Compound	System	Functional	Remark	E − E(AbBcA BaAcB) [meV per unit cell]	Interlayer separation measured between the facing planes of atoms [Å]	Electrostatic potential difference (vacuum above minus vacuum below) [mV]
bilayer of α-In2Se3-type Al2Se3 (fourfold side down) with its upper layer shifted 5/6 of the cell's long diagonal from AbBcA AcCbA stacking	sites lettered from the bottom, anions in capitals, AbBcA BaAcB is at 1/3	r²SCAN+rVV10	not checked against measurements; rough, as the gap is nearly or fully closed	40.62	3.663	-3808.8